formula & case & method & remark & C_Q(¹⁷O) [MHz] & quadrupolar asymmetry \\
\hline
amorphous InGaZnO$_4$ (a-InGaZnO$_4$) & O atom (neighbours Ga at 1.97 Å (which has 5 O), Zn at 2.11 Å (5 O), In at 2.16 Å (5 O), In at 2.33 Å (4 O); 3.54 Å from the defect) at an O vacancy (charge 0; the missing O was bonded to 2 In, 1 Ga and 1 Zn; nearest metals In at 1.9 Å, Zn at 2.0 Å, Ga at 2.0 Å, In at 2.1 Å and Zn at 3.3 Å) & HSE06 on r2SCAN geometries & such values missed their lab check; a learned potential made the glass & 2.99 & 0.59 \\